Computed values

PET-MAD-S 1.6 (machine-learned potential) gives the Ir-Cu-Pd compound Ir2Cu2Pd in No. 12 an ω_max(Γ) of the simulation cell of 256.3 cm⁻¹ and a ΔH_mix relative to Ir2Pd3 (R-3m) and Ir2Cu3 (R-3m) of -56.35 meV atom⁻¹.
r2SCAN predicts that ScTeSe in No. 8 has an ω_max(Γ) of the simulation cell of 276.3 cm⁻¹ and a ΔH_mix relative to ScSe2 (C2/m) and ScTe2 (C2/m) of 29.82 meV atom⁻¹.
r2SCAN gives Ga2SeS3 in No. 1 an ω_max(Γ) of the simulation cell of 401.0 cm⁻¹ and a ΔH_mix relative to GaSe2 (P1) and GaS2 (P1) of -16.05 meV atom⁻¹.
r2SCAN gives SnCs2BrCl3I2 in No. 42 an ω_max(Γ) of the simulation cell of 277.7 cm⁻¹ and a ΔH_mix relative to Cs2SnBr4I2 (I4/mmm) and Cs2SnCl4I2 (I4/mmm) of 2.134 meV atom⁻¹.
PBEsol predicts that CaBiSbTiO6 in No. 146 has an ω_max(Γ) of the simulation cell of 641.1 cm⁻¹.
WC gives Zr3SeS2 in R32 an ω_max(Γ) of the simulation cell of 321.1 cm⁻¹ and a ΔH_mix relative to ZrS (P-6m2) and ZrSe (P-6m2) of 24.54 meV atom⁻¹.
r2SCAN+rVV10 gives Zr3TeS3Se2 in Cm an ω_max(Γ) of the simulation cell of 312.5 cm⁻¹ and a ΔH_mix relative to Zr3S4Se2 (Cm) and Zr3Te4Se2 (Cm) of 11.20 meV atom⁻¹.
PET-OMat-S+D3(BJ) (machine-learned potential) gives Ca2SbN3 in No. 15 an ω_max(Γ) of the simulation cell of 650.5 cm⁻¹.
MACE-MPA-0 (machine-learned potential) predicts that the strontium silver gallium silicide SrAg2GaSi in No. 5 has an ω_max(Γ) of the simulation cell of 211.5 cm⁻¹.
HSE06 gives Ag2InSn3 in Fmm2 (remark: doubtful: differences from other cells or methods may come from unequal k-meshes, smearings or other settings) an ω_max(Γ) of the simulation cell of 161.1 cm⁻¹.
GFN1-xTB (tight binding) gives SnSi3Ge4 in P-43m an ω_max(Γ) of the simulation cell of 334.2 cm⁻¹ and a ΔH_mix relative to SiGe (F-43m) and SnGe (F-43m) of -25.58 meV atom⁻¹.
PBEsol gives the Ta-Ir-Co-Al compound TaIrCoAl in No. 160 (-1% biaxial strain in the (110) plane) an ω_max(Γ) of the simulation cell of 317.4 cm⁻¹, a max. atomic spin moment m_s of 1.265 μ_B, an E(ε) − E(0) of 3.447 meV atom⁻¹ and a ⟨σ_∥⟩ (tension positive) of -4.002 GPa.
r2SCAN gives α-Rb2Te in Pnma an ω_max(Γ) of the simulation cell of 102.2 cm⁻¹.
r2SCAN gives Mg2SO in No. 65 an ω_max(Γ) of the simulation cell of 549.1 cm⁻¹ and a ΔH_mix relative to MgS (P42/mnm) and MgO (P42/mnm) of 73.84 meV atom⁻¹.
r2SCAN gives MgCaLi2Br4Cl2 in No. 1 an ω_max(Γ) of the simulation cell of 292.4 cm⁻¹ and a ΔH_mix relative to Li2CaMgCl6 (R3) and Li2CaMgBr6 (R3) of 4.340 meV atom⁻¹.
r2SCAN gives YSc5WO12 in P1 an ω_max(Γ) of the simulation cell of 833.4 cm⁻¹ and a ΔH_mix relative to Sc6WO12 (R-3) and Y6WO12 (R-3) of 7.664 meV atom⁻¹.
HSE06 gives Lu3K3SeS5 in No. 157 an ω_max(Γ) of the simulation cell of 272.5 cm⁻¹ and a ΔH_mix relative to KLuSe2 (P-3m1) and KLuS2 (P-3m1) of 3.228 meV atom⁻¹.
r2SCAN predicts that Lu2O2HF in No. 160 has an ω_max(Γ) of the simulation cell of 1051 cm⁻¹ and a ΔH_mix relative to LuOH (R-3m) and LuOF (R-3m) of 14.16 meV atom⁻¹.
MACE-MPA-0 (machine-learned potential) predicts that the lanthanum scandium oxide La3ScO6 in No. 148 has an ω_max(Γ) of the simulation cell of 531.4 cm⁻¹.
r2SCAN predicts that the manganese zinc telluride MnZn3Te4 in No. 111 (+1.6% biaxial strain in the (110) plane, other dimensions held) has an ω_max(Γ) of the simulation cell of 202.0 cm⁻¹, a max. atomic spin moment m_s of 4.513 μ_B, an E(ε) − E(0) of 4.985 meV atom⁻¹ and a ⟨σ_∥⟩ (tension positive) of 1.649 GPa.
r2SCAN predicts that the Ir-Sn-Pb compound Ir4Sn7Pb in No. 215 has an ω_max(Γ) of the simulation cell of 180.1 cm⁻¹ and a ΔH_mix relative to IrSn2 (Fm-3m) and IrPb2 (Fm-3m) of 7.484 meV atom⁻¹.
LDA predicts that Al3GaN4 in Amm2 has an ω_max(Γ) of the simulation cell of 801.3 cm⁻¹ and a ΔH_mix relative to GaN (P42/mnm) and AlN (P42/mnm) of 5.255 meV atom⁻¹.
MACE-MPA-0+D3(BJ) (machine-learned potential) predicts that Te2O2SeS in No. 6 has an ω_max(Γ) of the simulation cell of 558.2 cm⁻¹.
PBEsol predicts that BaSr3Mg2As4 in Cm has an ω_max(Γ) of the simulation cell of 274.8 cm⁻¹.
HSE06 gives MgNaAgSnS4 in I-4 an ω_max(Γ) of the simulation cell of 350.9 cm⁻¹.
r2SCAN gives BiMg4SbN6 in No. 8 an ω_max(Γ) of the simulation cell of 717.0 cm⁻¹ and a ΔH_mix relative to Mg2SbN3 (Cmc21) and Mg2BiN3 (Cmc21) of 2.333 meV atom⁻¹.
HSE06 gives the niobium vanadium chloride NbVCl6 in No. 139 (remark: not the ground state) an ω_max(Γ) of the simulation cell of 375.8 cm⁻¹ and a max. atomic spin moment m_s of 2.591 μ_B.
r2SCAN+D3(BJ)-ATM predicts that ZnAg2SiSe2S2 in No. 5 has an ω_max(Γ) of the simulation cell of 492.3 cm⁻¹.
SevenNet-0 (machine-learned potential) predicts that RbTlCu2I4 in I222 has an ω_max(Γ) of the simulation cell of 246.2 cm⁻¹.
r2SCAN predicts that Mg3HgTe2Se2 in No. 35 has an ω_max(Γ) of the simulation cell of 286.9 cm⁻¹ and a ΔH_mix relative to HgMg3Se4 (P-43m) and HgMg3Te4 (P-43m) of 15.53 meV atom⁻¹.
r2SCAN predicts that the Sc-Ti-In compound Sc2TiIn3 in No. 123 (remark: doubtful: the cells may be in different spin or electronic states, so their differences needn't come from the stated change) has an ω_max(Γ) of the simulation cell of 249.8 cm⁻¹.
r2SCAN predicts that InScZnSSe3 in No. 1 has an ω_max(Γ) of the simulation cell of 341.0 cm⁻¹ and a ΔH_mix relative to ZnIn2SSe3 (P1) and ZnSc2SSe3 (P1) of 9.158 meV atom⁻¹.